{"compound": "interstitial O near the interface of amorphous HfO2 on amorphous Al2O3", "system": "0.9 Å into the amorphous HfO2 from interface 1, bonded to 1 Hf + 1 O at charge +2, bonded to 2 Al + 1 Hf at charge -2", "method": "r2SCAN", "remark": "one site in one model; a metastable level in HSE06; includes a wider rearrangement of the stack; not converged with the cell's size; its depth differs with its charge; the same calculation in HSE06 missed its lab check", "transition level above valence band of amorphous HfO2 (0/-1) [eV]": 1.01}
{"compound": "Se-doped InGaZnO₄ (R3m, 11.1% of Ga sites substituted, 1.4×10²¹ cm⁻³)", "system": "crystal with Ga and Zn in separate layers, periodic array of neutral dopants, at the undoped r2SCAN lattice, site symmetry m, no spin-orbit coupling", "method": "r2SCAN", "remark": "not checked against measurements; another form is close in energy, and other methods may prefer it", "calculated mean energy of the majority-spin Se p level in the gap (above the valence band edge) [eV]": 0.87, "calculated bottom of the majority-spin Se p level in the gap (above the valence band edge) [eV]": 0.82, "calculated top of the majority-spin Se p level in the gap (above the valence band edge) [eV]": 0.89, "filling of the majority-spin Se p level in the gap [%]": 100, "share on Se of the majority-spin Se p level in the gap [%]": 43}
{"compound": "monoclinic HfO₂", "space_group": "P2₁/c", "system": "Y incorporated on the Hf sublattice next to Ta incorporated on the Hf sublattice, charge +1, spin 1/2, about C1 symmetry, nucleus: Ta with 7 O at 1.90 to 2.20 Å, part of the defect, 3.71 Å from the atom with the most spin", "method": "HSE06", "remark": "transition-metal guests' couplings missed their lab check; the isotropic part lacks core polarization; in a test radical the isotropic part was over 25% off the all-electron value", "axial ¹⁸¹Ta hyperfine coupling b (A∥ = a + 2b) [MHz]": 0.18}
{"compound": "β-Si3N4(0001) with 6.0 NH2 and 6.0 NH per nm²", "system": "band of the antisymmetric Si-N stretch of NH bonded to two Si (one mode per cell) at the reacting site after the step N-H* + SiCl4 → N-SiCl3* + HCl, 1.5 nm² cell", "method": "PBEsol", "remark": "the product may have lower forms", "mean length of the stretching bonds [Å]": 1.690}
{"compound": "α-quartz SiO₂", "space_group": "P3₂21", "system": "Os incorporated on the Si sublattice, charge -1, spin 3/2, about C2 symmetry, nucleus: O with 1 Si at 1.60 Å and 1 Os at 1.94 Å, 1.94 Å from the atom with the most spin, mean of 2 alike", "method": "PBEsol on HSE06 geometries", "remark": "the sign means little, as η is near 1", "quadrupole coupling eQVzz/h of ¹⁷O [MHz]": -3.65}
{"compound": "hydroxylated bixbyite In2O3(111), with 3.4 bridging OH per nm²", "system": "surface In atom (bonded to 5 O; 1.5 Å below the adsorbate-free surface's top heavy atom) beside the adsorbed product of the step O-H* + GaEt3 → O-GaEt2* + C2H6, coverage 0.56 per nm²", "method": "r2SCAN ΔSCF on r2SCAN+rVV10 geometries", "remark": "its lab check passed, but had no case like this; its calibration, in a metal, may not carry over; the product may have lower forms", "core-level In 3d5/2 binding energy (from the vacuum level of the adsorbate-free surface, calibrated to one measured line) [eV]": 448.74}
{"compound": "bare (100) facet of CaO", "system": "reaction Ca(tfac)2* + 2 H* (on O) → Ca vacancy holding 2 H + Ca(tfac)2(g) (tfac = trifluoroacetylacetonate) at a top Ca atom (originally bonded to 5 O), 1.37 nm² cell", "method": "HSE06-D3(BJ)//r2SCAN+rVV10", "remark": "not checked against measurements", "desorption energy of the etch product [eV]": 4.77}
{"compound": "amorphous In-Ga-O with In:Ga = 1:5", "system": "O atom (bonded to 4 Ga; 2.80 Å from the defect) at interstitial H (charge -1; as a hydroxyl; nearest metals Ga at 2.3 Å, Ga at 2.7 Å, Ga at 2.7 Å, Ga at 2.7 Å and In at 2.8 Å)", "method": "r2SCAN", "remark": "not checked against measurements; a learned potential made the glass; metals trap two of the electrons, and in HSE06 such forms are almost never as stable as charge +1; includes a lasting rearrangement of the glass; without the cell's charged background, about 0.2 eV higher per unit of positive charge; with the core hole its sign may differ", "initial-state O 1s binding-energy shift (relative to its element's mean in the defect-free film) [eV]": 0.29, "initial-state O 1s binding-energy shift (relative to the same atom without the defect) [eV]": -0.06}
{"compound": "2H-WS2", "space_group": "P63/mmc", "system": "vacancy of W next to interstitial H, 2H polytype, at the measured lattice, charge -2, Cs symmetry, local vibrational mode: the 3rd highest of 3, a bend or wag of H across its bond to S", "method": "r2SCAN", "harmonic wavenumber [cm-1]": 689, "harmonic wavenumber (D in place of the defect's H) [cm-1]": 501, "harmonic wavenumber (³⁴S in place of ³²S at an S 1.35 Å from the defect's H) [cm-1]": 688}
{"compound": "gaseous TiCl2I", "system": "name: dichloroiodotitanium", "method": "binary-encounter-Bethe (BEB) theory on G0W0 levels//ωB97X-D3(BJ)", "remark": "not checked against measurements", "total electron-impact ionization cross section at 70 eV [Å²]": 15.5, "total electron-impact ionization cross section at 100 eV [Å²]": 14.6, "total electron-impact ionization cross section at 200 eV [Å²]": 11.2, "total electron-impact ionization cross section at 500 eV [Å²]": 6.38, "total electron-impact ionization cross section at 1000 eV [Å²]": 3.83}
{"compound": "a single Au adatom at a close-packed step of Al(100)", "method": "transition-state theory on r2SCAN+rVV10", "remark": "this method missed its lab check on barriers; the prefactor is assumed, and may be tenfold off", "rate per path of descending the step by exchange (25 °C) [s⁻¹]": 180, "rate per path of descending the step by exchange (100 °C) [s⁻¹]": 20000, "rate per path of descending the step by exchange (250 °C) [s⁻¹]": 4.3e+06, "rate per path of descending the step by exchange (400 °C) [s⁻¹]": 8.4e+07}
{"compound": "anatase TiO2", "space_group": "I41/amd", "system": "Al on Ti's site next to interstitial H, charge +1, spin 1/2, about Cs symmetry", "method": "r2SCAN on HSE06 geometries", "remark": "a lower, rearranged state exists", "net spin on all the Al atoms [electrons]": -0.01, "net spin on all the H atoms [electrons]": 0.00, "net spin on all the O atoms [electrons]": 1.05, "net spin on all the Ti atoms [electrons]": -0.05}
{"compound": "isolated Ni adatom on Co(0001) under 1.5% biaxial compressive strain", "method": "RPBE", "distance to the nearest Co atom (at its lowest site) [Å]": 2.31, "height above the clean surface's outermost atom (at its lowest site) [Å]": 1.81, "Bader charge (at its lowest site) [e]": -0.02, "magnitude of its Hirshfeld spin moment (at its lowest site) [μB]": 0.93, "energy in the hcp hollow less that in the fcc hollow [eV]": -0.107}
{"compound": "Ni interstitial in a-Zn₂SiO₄", "system": "charge 0, mean over cells' lowest sites", "method": "r2SCAN", "remark": "not checked against measurements; a learned potential made the glass; charge or spin leaves the guest in some cells", "solution energy (against bulk Ni) [eV]": 1.46, "solution energy (against a free Ni atom) [eV]": -3.13}
{"compound": "amorphous InGaZnO₄ containing one interstitial H₂ molecule", "system": "mean over sites beside voids", "method": "r2SCAN", "remark": "a learned potential made the glass; not checked against measurements", "lowest single-hop barrier (charge 0, H2 moves to another place) [eV]": 0.81}
{"compound": "MgO", "system": "Mg vacancy next to Be incorporated on the Mg sublattice, in the lowest form on its migration path", "method": "r2SCAN", "remark": "a rival form or path lies close; not checked against measurements", "relaxation volume (charge -2, Fermi level at the valence band top) [Å³]": 1.7, "relaxation volume (charge -2, Fermi level at the conduction band bottom) [Å³]": -17.9}
{"compound": "two-dimensional MoS₂ monolayer", "system": "one impact of a neutral 25 eV Kr atom, incident along the normal, on a line that passes 1.44 Å from S at the top and 1.89 Å from S at the top, slab at 0 K, at the moment of the greatest force on the projectile", "method": "PBEsol on r2SCAN geometries", "remark": "not checked against measurements; one trajectory, not a mean", "potential energy (relative to the slab at rest and the projectile far away) [eV]": 8.84}
{"compound": "Ge", "system": "B interstitial, charge -1, no free-carrier scattering", "method": "HSE06 (partly with r2SCAN force constants) + T-matrix and Boltzmann transport", "remark": "the same calculation in r2SCAN missed its lab check on dopants that give free carriers; rough, as its electronic state depends on the k-points", "lattice thermal conductivity at 300 K (1e17 defects/cm³) [W/(m K)]": 66.3, "lattice thermal conductivity at 300 K (1e18 defects/cm³) [W/(m K)]": 65.0, "lattice thermal conductivity at 300 K (1e19 defects/cm³) [W/(m K)]": 55.8, "lattice thermal conductivity at 300 K (1e20 defects/cm³) [W/(m K)]": 31.4, "lattice thermal conductivity at 300 K (1e21 defects/cm³) [W/(m K)]": 11.0}
{"compound": "amorphous In-Ga-Zn-O (In:Ga:Zn = 3:1:1)", "system": "O atom (bonded to 4 In; 2.96 Å from the defect) at interstitial H (charge +1; as a hydroxyl; nearest metals In at 2.5 Å, Ga at 2.6 Å, Zn at 2.6 Å, In at 2.6 Å and In at 2.7 Å)", "method": "HSE06 on r2SCAN geometries", "remark": "such values missed their lab check; a learned potential made the glass", "quadrupole coupling C_Q of ¹⁷O [MHz]": 2.78}
{"compound": "diffusion of subsurface B toward the Si-terminated PtSi(011) surface", "system": "axes b < a < c, 1.3 B atoms/nm², from its most stable site 2.37 to 4.73 Å deep to that up to 2.37 Å deep", "method": "RPBE on rescaled rev-vdW-DF2 geometries", "remark": "not checked against measurements; a host atom moved far off its site", "overall barrier (without zero-point energy) [eV]": 0.96}
{"compound": "Si(111), with one H on each top Si atom", "system": "etch step (*Si)GeHCl2 + H(g) → *Si• + GeH2Cl2(g) (H• breaking the last Ge-Si back bond, from the Ge side), 1.15 nm² cell", "method": "rev-vdW-DF2//r2SCAN+rVV10", "remark": "not checked against measurements", "adsorption energy before reaction (negative if bound) [eV]": -0.05, "reaction energy (from the separated reactants to the separated products) [eV]": -0.69}
{"compound": "bare Nb(110)", "system": "ordered monolayer of the carboxylic acid C5H10O2 (R-COOH → RCOO* + ½ H2, R = butyl), 3.72 molecules per nm², 2 per cell", "method": "optB88-vdW on rev-vdW-DF2 geometries", "remark": "this kind of calculation missed its lab check; such changes were mostly too negative; noisy by about 0.05 eV; a carboxylate has bent over, and binds through its carbon too", "change in work function on coating [eV]": -0.98}
{"compound": "bilayer of H-WSeTe (Se-W-Te from the bottom) on H-WSeTe (Te-W-Se from the bottom) in AbA CbC stacking", "system": "sites lettered from the bottom, anions in capitals", "method": "HSE06 on r2SCAN+rVV10 geometries", "remark": "not checked against measurements", "calculated band gap [eV]": 1.4}
{"compound": "baddeleyite (ZrO₂)", "system": "N incorporated on the O sublattice next to Ge incorporated on the Zr sublattice, charge 0, spin 1/2, on the O site with 3 Zr at a mean 2.09 Å, about C1 symmetry, nucleus: Zr with 6 O at 2.05 to 2.31 Å and 1 N at 2.25 Å, 2.25 Å from the atom with the most spin", "method": "DD-PBE0 on HSE06 geometries", "remark": "this charge is never the stable one; the isotropic part lacks core polarization", "axial ⁹¹Zr hyperfine coupling b (A∥ = a + 2b) [MHz]": 0.71}
{"compound": "ALD surface step MoO₂I₂* + Al* → MoO₂I* + AlI* on Mo(110) with 14.3 nm⁻² of preadsorbed Al", "system": "1.12 nm² cell", "method": "rev-vdW-DF2", "remark": "this method missed its lab check on clean surfaces' barriers; it may split as it lands; only an estimate, as no saddle converged", "activation barrier from the separately adsorbed reactants [eV]": 0.60}
{"compound": "WN", "space_group": "Pm3̄m", "system": "V_N–O complex, O next to 4 W, including the vacancy's formation, O taken from H2O with release of H2, removed N referred to the pure element", "method": "RPBE on rescaled r2SCAN geometries", "remark": "not checked against measurements", "solution energy (without zero-point energy) [eV]": 0.32, "solution energy (with zero-point energy from r2SCAN) [eV]": 0.11}
{"compound": "gaseous [AlMe2(OiPr)]2", "system": "name: isopropoxodimethylaluminium dimer", "method": "G0W0@ωB97X-D3(BJ)//ωB97X-D3(BJ)", "binding energy of occupied level 1 (counted from the highest, with levels of like energy grouped) [eV]": 9.3}
{"compound": "bare tetragonal SrTiO3(001), SrO-ended", "system": "recoil ejection of Sr from the surface, kick along the outward normal to the Sr atom, which has 8 Sr-O bonds to the surface and lies 0.19 Å below the highest atom, 1.21 nm² cell at 0 K", "method": "r2SCAN molecular dynamics", "remark": "not checked against measurements; from the kinematics of one elastic head-on hit from behind, so not a sputtering threshold", "minimum He ion energy to give the threshold recoil [eV]": 68.5, "minimum Ne ion energy to give the threshold recoil [eV]": 18.8, "minimum Ar ion energy to give the threshold recoil [eV]": 13.3, "minimum Kr ion energy to give the threshold recoil [eV]": 11.4, "minimum Xe ion energy to give the threshold recoil [eV]": 11.9, "minimum electron energy to give the threshold recoil [keV]": 342}
{"compound": "the reaction HN(CH3)2* → N(CH3)2* + H* on Al/Ru-terminated RuAl(110)", "method": "rev-vdW-DF2", "N-H distance in the transition state (breaking bond) [Å]": 1.53, "magnitude of the transition state's imaginary frequency (rigid slab) [cm-1]": 1060, "net Bader charge on the adsorbate in the transition state [e]": -0.23, "zero-point correction to the forward barrier [eV]": -0.28}
{"compound": "CoSi", "space_group": "P213", "system": "N migration by the interstitial mechanism, under 1 bar of N2, as if the solution stayed dilute and no compound formed", "method": "r2SCAN+rVV10 + harmonic transition-state theory on rescaled r2SCAN geometries and vibrations", "remark": "not checked against measurements", "log10 of the permeability in atoms/(m s) (100 °C)": -34.8, "log10 of the permeability in atoms/(m s) (400 °C)": -11.4, "log10 of the permeability in atoms/(m s) (800 °C)": -0.5}
{"compound": "amorphous In-Ga-Zn-O (In:Ga:Zn = 5:1:3)", "system": "O atom (bonded to 4 In; to 4 In and 1 Zn without the defect; 3.47 Å from the defect) at an O vacancy holding two H (charge 0; as two H on metals; the missing O was bonded to 2 In and 2 Zn; nearest metals In at 2.1 Å, Zn at 2.3 Å, In at 2.4 Å, Zn at 2.6 Å and Zn at 3.7 Å)", "method": "r2SCAN", "remark": "such values missed their lab check; a learned potential made the glass", "quadrupole coupling C_Q of ¹⁷O [MHz]": 2.42, "field-gradient asymmetry η": 0.75}
{"compound": "alpha-Al₂O₃", "system": "Be incorporated on the Al sublattice, charge +2, C3 symmetry", "method": "HSE06 at r2SCAN's lattice", "remark": "the ground state's spin is unsure", "mean distance from Be to 3 O neighbours (for the defect's Be) [Å]": 1.582}